Q: What does r²SCAN+rVV10 give for the reaction Ni(N2H4)* + N2H4(g) → Ni(N2H4)2* at a top Ni atom (originally bonded to 5 Cl) on (10-14)-oriented NiCl2 surface (surface area of 1.44 nm² per cell) (remark: not checked against measurements)?
A: The ligand uptake energy (negative = exothermic) is -1.77 eV.

Task: estimate the r²SCAN+rVV10 result for the reaction BH3(g) + H* → BH2* + H2(g) (exchange with a surface group; the two bonds swap partners) at a surface Ge atom next to Ge on Si(001)-2x1:H (A = 2.36 nm² per surface cell).
Answer: ZPE(separated products) − ZPE(separated reactants) -0.07 eV

Q: What does HSE06 + Boltzmann transport with a constant mean free path give for YAg2 in I4/mmm (r2SCAN structure) (remark: the same calculation in r2SCAN missed its lab check)?
A: The 1/(e·abs(mean RH)) at 295 K is 7.48 ×10²² cm⁻³ and the μH/λ at 295 K (mean free path λ in nm) is 0.493 cm² V⁻¹ s⁻¹.

Task: estimate the PBE0-D3(BJ) result for gaseous WF5(NHMe).
Answer: electric dipole moment 4.70 D, HOMO energy level -8.71 eV, calculated HOMO-LUMO separation 4.98 eV, zero-point vibrational energy 175.2 kJ mol⁻¹, S°_298 419 J/(mol K) and wavenumber of the strongest IR-active mode in the harmonic approximation 679 cm-1

Q: What does harmonic transition-state theory on RPBE//rev-vdW-DF2 give for Ir(C2H4)Cl2* → IrCl2* + C2H4* on Ir(111)?
A: The log10 of the forward rate constant in s⁻¹ at 200 °C is 8.1, the log10 of the forward rate constant in s⁻¹ at 300 °C is 8.8 and the log10 of the forward rate constant in s⁻¹ at 400 °C is 9.4.

Task: estimate the RPBE on rescaled rev-vdW-DF2 geometries result for one copper atom incorporated on the tungsten sublattice of tetragonal WSi2 at 3.1 Å below the silicon-terminated (112) face (remark: the same calculation in rev-vdW-DF2 missed its lab check on pure metals).
Answer: E_f(Cu_W) with respect to solid Cu and W 1.85 eV and segregation energy relative to the equivalent site 5.1 Å below the surface (negative if this site is favored) -0.46 eV

Task: estimate the r²SCAN with HSE06 band edges result for W at the Hf position (W(Hf)) in HfZrO4 (hafnium zirconate) in P-1 (chemically ordered alloy) (remark: spin-orbit coupling matters here, and is left out; less sure for a partly filled d or f shell; a charge may not be stable; the carriers may be the host's own; the host's gap may be too narrow).
Answer: trap level Et − Ev (-/2-) 5.15 eV and trap depth Ec − Et (-/2-) 0.23 eV

Q: What does rev-vdW-DF2 give for I adatom on Si-terminated NbSi2(10-12) (remark: this method missed its lab check on binding energies)?
A: The free energy of adsorption with harmonic vibrational contributions at 200 °C and 10 Pa is -1.82 eV, the free energy of adsorption with harmonic vibrational contributions at 300 °C and 10 Pa is -1.61 eV and the free energy of adsorption with harmonic vibrational contributions at 400 °C and 10 Pa is -1.40 eV.

Task: estimate the scalar-relativistic r²SCAN result for the beryllium–lead neutral-atom pair in isolation (lowest electronic state found, unrestricted calculation).
Answer: twice the total spin projection (2S_z) at 1.6 Å 2, twice the total spin projection (2S_z) at 1.8 Å 2, twice the total spin projection (2S_z) at 2 Å 2 and twice the total spin projection (2S_z) at 2.2 Å 2

Task: estimate the rev-vdW-DF2 result for N2O adsorbed on Ni(111).
Answer: change in zero-point energy upon adsorption -0.03 eV, net adsorbate charge (Bader partitioning of the electron density) -1.04 e, ΔΦ upon adsorption (1 adsorbate per 0.85 nm²) 0.43 eV and largest harmonic frequency of the adsorbed species 1003 cm-1

Q: What does optB88-vdW//r²SCAN+rVV10 give for an inhibitor layer of 1-octanethiol (bound by OctSH → C8H17S* + ½ H2) on bare W(110) (1.48 nm² cell) (remark: r2SCAN+rVV10 missed its lab check on layers' densities and losses)?
A: The reaction energy per added molecule from 4 to 4.7 per nm² is -2.17 eV, the reaction energy per added molecule from 4.7 to 5.4 per nm² is -2.60 eV, the reaction energy per added molecule from 5.4 to 6.1 per nm² is -3.57 eV and the reaction energy per added molecule from 6.1 to 6.7 per nm² is 1.75 eV.

Q: What does r²SCAN+rVV10 give for the band of the N-H stretch of weakly hydrogen-bonded NH bonded to three Al (2 modes per cell) at the reacting site before the step N-H* + SiMe3(NMe2) → N-SiMe3* + HNMe2 on AlN(10-10) with NH2 and H coadsorbed one per site on all first-layer Al and N atoms respectively (in-plane cell area of 0.9 nm²)?
A: The intensity-weighted centroid of the harmonic frequencies is 3299 cm-1 and the ω_harm (D in place of H) is 2409 cm-1.

Task: estimate the a collision-limit estimate on ωB97M(2)//PBE0-D3(BJ) result for the gas-phase reaction SiHCl3 → SiCl3 + H (remark: not checked against measurements).
Answer: log10 of the upper limit to the high-pressure-limit rate constant (s⁻¹) at 200 °C -25.9, log10 of the upper limit to the high-pressure-limit rate constant (s⁻¹) at 300 °C -18.5 and log10 of the upper limit to the high-pressure-limit rate constant (s⁻¹) at 400 °C -13.2

Task: estimate the RPBE result for Cu (copper) in Fm-3m (under uniaxial tension along [210], all other stress components relaxed).
Answer: true stress σ at a tensile strain of 10% 4.36 GPa

Task: estimate the DD-PBE0 on HSE06 geometries result for the Fe interstitial (Fe(i)) in β-trisilicon tetranitride in P63/m (charge +1, spin 3/2, about S6 symmetry, nucleus: Si with 4 N at 1.72 to 1.76 Å, 3.47 Å from the atom with the most spin, mean of 6 alike).
Answer: Voronoi spin population of the atom 0.001 electrons

Q: What does DFT (r2SCAN) give for LiNbO3 (lithium metaniobate) in R3c (structure type LiNbO3, tensile axis ∥ [0001], other σij = 0) (remark: past the first instability in r2SCAN)?
A: The volumetric strain at a tensile strain of 27.5% is 22.2 %.

Task: estimate the HSE06-D3(BJ)//r²SCAN+rVV10 result for the reaction O-H* + Hf(MeCp)2Me2 → O-Hf(MeCp)2Me* + CH4 (Hf(MeCp)2Me2 = dimethylbis(methylcyclopentadienyl)hafnium) on amorphous WO3 with 4.1 OH/nm² (model of the native oxide on W) (A = 1.46 nm² per cell) (remark: not checked against measurements; one patch of a glass that a learned potential made).
Answer: reaction energy before product desorption, relative to the separated reactants -3.13 eV, ΔE, separated reactants → separated products -2.93 eV and desorption energy of the gaseous by-product 0.20 eV

Task: estimate the r²SCAN+rVV10 result for one Mo atom on a free-standing 1H-WSe2 sheet with an isolated W vacancy (remark: not checked against measurements; a trap on the path costs more to leave; from below, a trap on the path costs more to leave; leaving the opening costs more).
Answer: Eb(top→bottom) through the sheet, referenced to the landing site 0.01 eV and energy barrier for penetration through the sheet from below, measured from the landing site 0.01 eV

Task: estimate the HSE06 (relaxed in HSE06) result for F_O in amorphous In-Ga-Zn-O (In:Ga:Zn = 1:4:1) (O site, pre-defect bonds to Ga of 1.88/1.89/2.00 Å, EF = EC, vs. ½F2 and ½O2) (remark: a learned potential made the glass; not checked against measurements; one site in one model; may include the glass's own relaxation; the ion has left its site, so it's more like an interstitial near a neutral vacancy; includes a lasting rearrangement of the glass).
Answer: defect formation energy E^f[X^q] for q = -1 0.51 eV

Task: estimate the PBEsol ΔSCF on r²SCAN+rVV10 geometries result for an O atom (in C8H10O2Ru; bonded to C, and to 2 Mo of the surface) of reacted tricarbonyl(2,3-dimethylbutadiene)ruthenium (split into C8H10O2Ru (on Mo and O) and CO (on Mo)) on p(2×1)-O/Mo(110) (0.5 ML, threefold hollow) (surface coverage 0.89 nm⁻²) (remark: its lab check passed, but had no case like this; other products may be lower).
Answer: oxygen 1s electron binding energy below the Fermi level after calibration against a single experimental peak 531.82 eV

Q: What does transition-state theory with Eckart tunneling on ωB97M-V//ωB97X-D3(BJ) give for the gas-phase silylation Ta(CH3)3Cl2 + SiH4 → Ta(SiH3)(CH3)2Cl2 + CH4 (remark: not checked against measurements)?
A: The base-10 logarithm of the limiting high-pressure rate constant k∞ in cm³ molecule⁻¹ s⁻¹ at 100 °C is -31.4, the base-10 logarithm of the limiting high-pressure rate constant k∞ in cm³ molecule⁻¹ s⁻¹ at 200 °C is -27.6, the base-10 logarithm of the limiting high-pressure rate constant k∞ in cm³ molecule⁻¹ s⁻¹ at 300 °C is -25.1 and the base-10 logarithm of the limiting high-pressure rate constant k∞ in cm³ molecule⁻¹ s⁻¹ at 400 °C is -23.3.

Q: What does PBE0-D3(BJ) give for gaseous Al(NH2)(NMe2)2?
A: The min. d(Al-N) (central atom–ligand) is 1.772 Å, the upper end of the range of central Al to ligand N distances is 1.776 Å, the intrinsic atomic orbital partial charge on the central aluminum is 1.23 e and the atoms-in-molecules (AIM) charge of the central Al atom is 2.44 e.

Task: estimate the r²SCAN+rVV10 result for initially bare Pd(110), after adsorbing 14.0 Cl per nm² (0.86 nm² cell) (remark: a rebuilt layer, which a real surface needn't reach; from a provisional projection; its electronic state is in doubt; r2SCAN+rVV10's magnetism here may be an artefact).
Answer: average back-bond ICOHP to Pd before surface modification (bonds that stay intact, surface Pd that receives 1 added Cl) -0.87 eV and mean ICOHP of the intact Pd–Pd back bonds after modification, for surface Pd bonded to 1 added Cl -0.88 eV

Task: estimate the hybrid DFT (HSE06) result for V_O + N near the interface of a-Al2O3 on a-InGaZnO4 (at a depth of 1.5 Å in amorphous InGaZnO4 from interface 1) (remark: one site in one model).
Answer: net magnetic moment (spin only) in charge state 0 1 μB, shortest bond length of the N atom, to Ga, charge state 0 1.926 Å, atomic charge of N in the intrinsic atomic orbital basis, charge state 0 -0.66 e and largest atomic Hirshfeld spin population, on N, charge state 0 0.78 μB